Simulation summary

When the first intermediate in the aqueous cleavage of the Si-O bond of Si(OH)3-OH by H3PO4 (1 further explicit water, etchant at 1 mol/L, associative path; at this point: adduct) is calculated with B3LYP-D4/C-PCM, the Si–O distance to the leaving group is 1.718 Å.